Calculated properties

cubic CaMn₇O₁₂, F replacing O (F_{O}), 8.33% F substitution by r²SCAN+rVV10 (remark: not the ground state) -> DOS within ~0.4 eV of E_F 0.159 states/eV per atom, spin polarization P close to the Fermi level 99.85 %, net magnetic moment of the simulation cell (spin only) 28 μ_B, maximum atom-resolved spin moment 3.591 μ_B